Calculated properties

crystal	symmetry	functional	magnetic moment [μ_B/atom]
AgCdF₆Ni	P-31c	DFT (r2SCAN)	0.33